| compound | symmetry | case | theory | electronic density of states near the Fermi level (within about 0.2 eV) [states/eV per atom] | mean carrier speed at the Fermi energy [10⁵ m/s] |
|---|---|---|---|---|---|
| MoAsI | No. 160 | -1% uniaxial deformation along [1$\bar{1}$00] | r2SCAN+rVV10 | 0.215 | 3.473 |